Calculated properties

At the rev-vdW-DF2 level, Ti(N(CH3)2)2Cp adsorbed on Si/Ti-terminated C54-TiSi2(131) (axes a < b < c) shows a shortest bond from adsorbate Ti to surface Si of 2.68 Å, a shortest bond from adsorbate Ti to surface Ti of 3.19 Å, a shortest bond from adsorbate N to surface Ti of 2.08 Å, a shortest bond from adsorbate C to surface Ti of 2.48 Å, a shortest bond from adsorbate H to surface Ti of 2.14 Å and a longest Ti-N bond length within the adsorbate of 2.30 Å.

At the r²SCAN level, an O atom (bonded to 2 In and 1 Ga; 3.58 Å from the defect) at interstitial H (charge +1; as a hydroxyl; nearest metals Ga at 2.4 Å, In at 2.6 Å, Zn at 2.7 Å, Ga at 2.9 Å and Zn at 3.4 Å) in low-density amorphous InGaZnO4 (5.24 g/cm³) (remark: not checked against measurements; a learned potential made the glass; without the cell's charged background, about 0.2 eV higher per unit of positive charge; with the core hole its sign may differ) shows an initial-state O 1s binding-energy shift (relative to its element's mean in the defect-free film) of 0.00 eV and an initial-state O 1s binding-energy shift (relative to the same atom without the defect) of 0.02 eV.

According to r2SCAN on HSE06 geometries, a substitutional silicon impurity at the lanthanum site next to the oxygen vacancy (SiLa–VO) in hexagonal La2O3 (#164) (charge 0, spin 1/2, on the O site with 4 La at a mean 2.39 Å, about Cs symmetry, nucleus: La with 7 O at 2.36 to 2.77 Å, 3.99 Å from the atom with the most spin, mean of 2 alike) (remark: hardly checked against measurements for such a metal; this charge is never the stable one; the orbital term is left out, and may be large; the isotropic part lacks core polarization) has an isotropic ¹³⁹La hyperfine coupling a of 6.70 MHz and an axial ¹³⁹La hyperfine coupling b (A∥ = a + 2b) of 0.23 MHz.

According to r2SCAN+rVV10, TiO2-terminated tetragonal SrTiO3 (001), originally clean, after adsorbing 5.0 HBr per square nanometre (1.21 nm^2 surface supercell) (remark: a rebuilt layer, which a real surface needn't reach; from a provisional projection) has a mean ICOHP of the intact back bonds to Ti before the modification (lifted surface O bonded to 2 H of the added atoms) of -5.69 eV and a mean ICOHP of the intact back bonds to Ti after the modification (lifted surface O bonded to 2 H of the added atoms) of -2.79 eV.

According to rev-vdW-DF2, H-covered Ir(100) surface (atomic H adlayer) (cell cross-section 1.19 nm^2) has a mean formation energy per adsorbate (15.9 per nm², against H2(g)) of -0.63 eV, a mean formation energy per adsorbate (21.0 per nm², against H2(g)) of -0.56 eV and a mean formation energy per adsorbate (23.5 per nm², against H2(g)) of -0.52 eV.

At the rev-vdW-DF2 level, MoCp(CO)2(NO) adsorbed on Mo(321) precovered with 6.6 CO per nm² (1.67 nm² cell) (remark: this method missed its lab check on clean surfaces) shows an adsorption energy (negative if bound) of -4.99 eV.

According to G0W0@ωB97X-D3(BJ)//ωB97X-D3(BJ), gaseous Co(NMe2)2 (name: bis(dimethylamido)cobalt) (remark: not checked against measurements) has a binding energy of occupied level 13 (counted from the highest, with levels of like energy grouped) of 12.8 eV, a binding energy of occupied level 14 (counted from the highest, with levels of like energy grouped) of 12.8 eV, a binding energy of occupied level 15 (counted from the highest, with levels of like energy grouped) of 13.0 eV, a binding energy of occupied level 16 (counted from the highest, with levels of like energy grouped) of 13.4 eV, a binding energy of occupied level 17 (counted from the highest, with levels of like energy grouped) of 13.5 eV and a binding energy of occupied level 18 (counted from the highest, with levels of like energy grouped) of 14.7 eV.

According to rev-vdW-DF2, a SnSSe/SnSe2 van der Waals bilayer sliding from AbC AbC to AbC BcA stacking, upper SnSSe layer with S facing SnSe2, Se facing vacuum and Sn in between (stacking listed bottom to top, anions in uppercase, layers strained to a common in-plane lattice constant) (remark: not checked against measurements) has a lattice constant of 3.797 Å, a change in the electrostatic potential step (vacuum above minus below) of 106.0 mV and a switchable 2D polarization (half the magnitude of the change in the vertical dipole per area) of 0.469 pC/m.

According to r2SCAN+rVV10, P42/nmc-phase Hf0.25Zr0.75O2 whose cation sites are 6.25% Al and whose O sites are 1.56% vacant, the vacancies compensating the dopant (stress-free, Zr23Hf7Al2O63 SQS supercell, one configuration) has a mean Bader charge of Al of 2.59 e, a mean Bader charge of Zr of 2.69 e, a mean Bader charge of Hf of 2.73 e and a mean Bader charge of O of -1.37 e.

According to HSE06 on r2SCAN geometries, a Zn atom (bonded to 5 O; 3.56 Å from the defect) at an O vacancy with one H 4.2 Å away (charge +1; as H on metal; the missing O was bonded to 3 In and 1 Zn; the metals nearest to the vacant site are In at 2.0 Å, In at 2.3 Å, In at 2.5 Å, Zn at 2.6 Å and Zn at 2.6 Å) in amorphous In-Zn oxide (In:Zn = 1:1) (remark: such values missed their lab check; a learned potential made the glass; the sign means little, as η is near 1) has a quadrupole coupling C_Q of ⁶⁷Zn of -11.0 MHz.

According to PBEsol on r2SCAN+rVV10 geometries, a (001)-oriented anatase TiO2/HfO2 superlattice ((5/1) cation-plane superlattice, fully relaxed to zero stress, SG C2, a ≤ b in the undistorted anatase setting) (remark: this method missed its lab check) has an optical permittivity along a of 6.42, an optical permittivity along b of 6.42 and an optical permittivity along c of 5.76.

At the RPBE//r2SCAN+rVV10 level, the reaction CH3* → CH3(g) (desorption of a radical) at a surface As adatom on otherwise clean InAs(111)B-2×2 (with a bare neighbouring As atom, 1.92 nm² surface cell) (remark: not checked against measurements) shows a desorption energy of 0.74 eV.

At the optB88-vdW//rev-vdW-DF2 level, cyclo[C(CH3)(SiI3)CHCHCHCH]* → cyclo[C(CH3)(SiI2)CHCHCHCH]* + I* over Si-terminated HfSi(210) in the b < c < a axis setting (remark: the same calculation in rev-vdW-DF2 missed its lab check; an adsorbate has partly split; the barrier may be too low, as DFT didn't follow the whole path; it probably has a faster way to split; the top lies below the separated reactants or products) shows an activation barrier from the adsorbed reactant of -0.02 eV.

At the transition-state theory with Eckart tunneling on PW6B95-D3(BJ)//ωB97X-D3(BJ) level, the exchange reaction TiF4(g) + In(CH3)3(g) → Ti(CH3)F3(g) + In(CH3)2F(g) (remark: not checked against measurements; a lower saddle may exist; overstated, as the saddle lies below the reactants) shows a log10 of the rate constant in cm³ molecule⁻¹ s⁻¹ (100 °C, high-pressure limit) of -17.8, a log10 of the rate constant in cm³ molecule⁻¹ s⁻¹ (200 °C, high-pressure limit) of -16.0, a log10 of the rate constant in cm³ molecule⁻¹ s⁻¹ (300 °C, high-pressure limit) of -15.5 and a log10 of the rate constant in cm³ molecule⁻¹ s⁻¹ (400 °C, high-pressure limit) of -15.3.

At the HSE level, an interstitial sodium atom (Na_i) in molybdenite (MoS2) (#194) (μi = μi(pure element) for every species) (remark: a lower state may be missing; not checked against measurements) shows a formation energy with Fermi level in mid gap of -0.31 eV.

According to PBEsol ΔSCF on r2SCAN+rVV10 geometries, a C atom (in C2H5O; bonded to 3 H and C) of reacted Si(OEt)4 (split into C6H15O3Si (on Hf and O) and C2H5O (on Hf)) on clean m-HfO2(001) (at a coverage of 0.95/nm²) (remark: not checked against measurements; the surface is metastable, as it has a lower form; other products may be lower) has a core-level C 1s binding-energy shift (relative to C bonded to 3 H and C in gaseous Si(OEt)4) of 0.07 eV.

According to optB86b-vdW, a bilayer of H-MoSTe (Te-Mo-S from the bottom) on H-MoSTe (S-Mo-Te from the bottom) sliding from AbA BaB to AbA CbC stacking (sites lettered from the bottom, anions in capitals) (remark: not checked against measurements) has a lattice constant (fixed at the lone layer's) of 3.339 Å.

According to r²SCAN, an interstitial antimony atom (Sb_i) in HfC (#225) (remark: not checked against measurements; it pushes an atom of C off its site) has a solution energy (against bulk Sb) of 9.71 eV.

At the r²SCAN level, a single F-for-O substitution in an amorphous oxide with cation composition In:Ga:Zn = 1:4:1 (q = +1, μ3-fluoride, Ga–F = 1.86, 2.09, 2.22 Å) (remark: a learned potential made the glass) shows a highest harmonic wavenumber of the defect's atoms, with the host held of 508 cm-1 and a Bader charge of that F of -0.80 e.

At the r2SCAN on HSE06 geometries level, a substitutional beryllium impurity at the gallium site next to the arsenic vacancy (BeGa–VAs) in zinc blende GaAs (charge -1, spin 1/2, about Cs symmetry, nucleus: Ga with 4 As at 2.45 to 2.46 Å, 4.14 Å from the atom with the most spin) (remark: this charge is never the stable one) shows a net spin on the atom (in its Voronoi cell) of 0.025 electrons.

According to RPBE//rev-vdW-DF2, the AlF2 adsorbate on Rh(100) (remark: the same calculation in rev-vdW-DF2 missed its lab check) has a formation energy (against Al(s), HF(g) and H2(g)) of -3.56 eV.

At the rev-vdW-DF2 on r2SCAN+rVV10 geometries level, the reaction Si-O + HCl → Si-Cl + H-O of one molecule with one Si-O bond in densified amorphous SiO2 (mean over 3 typical bonds) (remark: the same calculation in r2SCAN+rVV10 missed its lab check on reaction energies; the glass is a bond-switching model; at some sites the attacked bond doesn't fully break) shows a reaction energy (from the free gas and the empty glass, negative if favourable) of 1.88 eV.

According to r²SCAN, a Zn atom (bonded to 4 O at 1.94 to 2.07 Å) in non-crystalline In-Zn oxide of metal composition In:Zn = 1:5 (quenched structure 5, no defects) (remark: such values missed their lab check; a learned potential made the glass) has a quadrupole coupling C_Q of ⁶⁷Zn of 14.7 MHz and a field-gradient asymmetry η of 0.69.

According to r2SCAN+rVV10, a C atom (bonded to 2 H and C, and to N of the surface) of intact adsorbed C2H4 on pristine (0001) facet of β-phase Si3N4 (at a coverage of 0.67/nm²) (remark: the surface is metastable, as it has a lower form) has a bond length C-H of 1.09 Å, a bond length C-C of 1.53 Å, a bond length C-N (to the surface) of 1.50 Å and a height above the adsorbate-free surface's top heavy atom of 1.0 Å.